At the G0W0@ωB97X-D3(BJ)//ωB97X-D3(BJ) level, gaseous SnMe3(Me-amd) (name: (N,N'-dimethylacetamidinato)trimethyltin) (remark: not checked against measurements) shows a binding energy of the occupied level numbered 14 from the HOMO, degenerate sets counted once of 15.5 eV, a binding energy of the occupied level numbered 15 from the HOMO, degenerate sets counted once of 16.1 eV, a binding energy of the occupied level numbered 16 from the HOMO, degenerate sets counted once of 17.4 eV, a binding energy of the occupied level numbered 17 from the HOMO, degenerate sets counted once of 21.1 eV, a binding energy of the occupied level numbered 18 from the HOMO, degenerate sets counted once of 21.5 eV and a binding energy of the occupied level numbered 19 from the HOMO, degenerate sets counted once of 22.0 eV. At the TASK on r²SCAN geometries level, heavily doped InGaZnO4 (R3m) in which 1.4×10²¹ tantalum atoms per cm³ replace 11.1% of the gallium atoms (Ga and Zn on separate crystal planes, periodically arranged neutral dopants, cell fixed to the undoped r2SCAN one, site point group m, spin-orbit interaction omitted) (remark: not checked against measurements; another form is close in energy, and other methods may prefer it) shows a mean energy of the lowest Ta d resonance in the conduction band relative to the VBM of 4.50 eV, a lower band edge of the lowest Ta d resonance in the conduction band, referenced to the valence band maximum of 4.33 eV, an E_top − E_VBM of the lowest Ta d resonance in the conduction band of 4.55 eV, an occupation of the first Ta d level within the conduction band of 1 % and a Ta contribution to the lowest Ta d level in the conduction band of 66 %. According to r²SCAN on HSE06 geometries, the W_{Al} defect in 2H-aluminum nitride (charge 0, spin 3/2, about Cs symmetry, nucleus: W with 4 N at 2.00 to 2.18 Å, part of the defect and with the most spin) (remark: transition-metal guests' couplings missed their lab check; the ground state is unsure; the orbital term is left out, and may be large; the isotropic part lacks core polarization; in a test radical the isotropic part was over 25% off the all-electron value) has an axial part b of the tungsten-183 hyperfine interaction (A∥ = a_iso + 2b) of 16.2 MHz. According to harmonic transition-state theory on rev-vdW-DF2, the reaction CH3NC(CH3)N* → CH3NC(CH2)N* + H* on Al-terminated NiAl(100) (remark: this method missed its lab check on barriers) has a log10 kf(200 °C) in s⁻¹ of 2.2, a log10 kf(300 °C) in s⁻¹ of 4.0, a log10 kf(400 °C) in s⁻¹ of 5.3 and a log10 of the reverse reaction rate per site in s⁻¹ at unit coverages and 300 °C of -1.0.